1. Ru (P6_3/mmc), (0001) cleavage through a layer of substitutional Pb on Ru sites, lead sheet concentration 3.95/nm², equivalent to 1 in every 4 primitive planar cells, neutral supercell, split at an interlayer distance of 2.13 Å: PBEsol on rescaled r2SCAN geometries (remark: not checked against measurements; may be of another magnetic state) change in the rigid work of separation per Pb atom (from the pure crystal's) -2.47 eV, peak traction (in rigid separation, estimated at r2SCAN's peak opening) 32.7 GPa, relative change in the peak traction (from the pure crystal's, estimated at r2SCAN's peak opening) -22.2 %